Computed values

formula	case	method	remark	mean Bader charge per cation in cation plane 13 [e]	mean Bader charge per cation in cation plane 14 [e]	mean Bader charge per cation in cation plane 15 [e]	mean Bader charge per cation in cation plane 16 [e]
a shorted capacitor of tetragonal (P4mm) KNbO3 (001) between VN(001) electrodes	16 cation planes thick, ending in NbO2 below and KO above, rock-salt VN strained to fit the film, started as one domain, polarized toward the top interface, polarity named as it started, planes counted from the interface that the polarization points away from	r²SCAN+rVV10	not checked against measurements; the film split into two opposed domains, so its polarization and field are only means	2.79	0.83	2.72	0.81
short-circuited Rh/PbZr0.5Ti0.5O3/Rh heterostructure (tetragonal P4mm film, all layers (001)-oriented)	16 cation planes thick, ending in (Zr,Ti)O2 below and PbO above, ordered alloy, fcc Rh strained to fit the film, single domain, polarized toward the top interface, planes counted from the interface that the polarization points away from	r²SCAN+rVV10	not checked against measurements; the electrode is strained by up to 6.0%	2.46	1.40	2.46	0.95